First-principles data

Q: What does vdW-DF-cx give for iodine trichloride (ICl3) (P-1)?
A: The hole effective mass mh* harmonically averaged over directions is 2.371 m0.